The W$_{\mathrm{Hf}}$ defect in t-hafnium dioxide (1 in every 16 substituted) was studied in DFT-r2SCAN (remark: doubtful: two programs disagree under PBEsol), where its largest atomic spin magnetic moment equals 1.118 μB.
The (110) surface of MnGaB (Cmmm) (5.5 Å film) was studied in DFT-r2SCAN, where its largest atomic spin magnetic moment equals 3.092 μB.